DFT results

Calculations on an In atom (neighbours O at 2.05, 2.10, 2.26 and 2.40 Å; H at 1.76 Å; nearest metal Zn at 3.13 Å; 1.76 Å from the defect) at interstitial H (charge -1; as H on metal; nearest metals In at 1.8 Å, Ga at 2.7 Å, Zn at 2.8 Å, Ga at 3.1 Å and In at 3.3 Å) in amorphous InGaZnO4 of low density (4.75 g/cm³) with DFT-r2SCAN (remark: such values missed their lab check, which had only other elements; a learned potential made the glass; usually not the lowest form at this charge) yield a ¹¹⁵In quadrupolar coupling constant C_Q of -371 MHz and an EFG tensor asymmetry of 0.76.